First-principles data

Formula	Space group	System	Functional	Result	experimental value
tetragonal Na3Sn	I4/mmm	-	r²SCAN	magnetic moment 0.0 μB/atom	-
tetragonal SrMg2Ga2N4	P4/m	-	HSE06	volume 13 Å³/atom	-
BiMoO4	P2/c	-	r²SCAN	volume 13 Å³/atom	-
monoclinic CsBi4Se7	C2/m	-	r²SCAN+rVV10	magnetic moment 0.0 μB/atom	-
monoclinic Lu7ScTa8O32	C2	-	r²SCANh	magnetic moment 0.0 μB/atom	-
orthorhombic Sc3MnC4	Immm	-	r²SCAN	density 4.33 g/cm³; energy above competing phases -32 meV/atom; cohesive energy 6.27 eV/atom; states at Fermi level 0.25 per eV per atom	-
tetragonal MnPt4Cu3	I4/mmm	neutral Mn monovacancy (V_Mn), Mn-rich regime	r²SCAN	formation energy 2.9 eV	-
alpha-lithium boronitride	-	-	HSE06	calculated least direct gap 5.25 eV; density 1.79 g/cm³; energy above competing phases -169 meV/atom	Li3BN2 (α, tetragonal, P42212): density = 1.747 g/cm³ (calculated from X-ray cell)
Ag5Al4	Cmcm	(001) surface	r²SCAN	work function 4.5 eV	-
tetragonal Ga2MoO6	P42/mnm	-	r²SCAN+rVV10	bulk modulus 226 GPa	-
orthorhombic Li2Pd5Si	Cmcm	-	r²SCAN	density 8.50 g/cm³; cohesive energy 4.02 eV/atom; states at Fermi level 0.418 per eV per atom	-
monoclinic Tb2Ir2Be	C2/c	(1 1 -1) surface plane	r²SCAN	work function 3.2 eV	-
orthorhombic Ba2Ni3N2	Aea2	-	r²SCAN	volume 19 Å³/atom	-
cubic RbPaO3	Pm-3m	(1 0 0) surface plane	the study of adsorption in HSE06 (starting from r²SCAN's structures)	adsorption energy of CO by HSE06 -0.26 eV	-
BaSrZrSnO6	F-43m	-	HSE06	calculated least direct gap 6.01 eV; calculated band gap with spin-orbit coupling 6.00 eV	-
In7Te10	R32	interstitial H	the study of a defect in HSE06 (with r²SCAN+rVV10's lattice and size correction)	defect's donor level by HSE06, below the conduction-band bottom 0.41 eV; defect's acceptor level by HSE06, above the valence-band top 1.37 eV; defect's deepest level by HSE06, from the nearer band edge 0.41 eV; formation energy of interstitial H⁺ at the valence-band top, from H2 gas, by HSE06 0.37 eV	-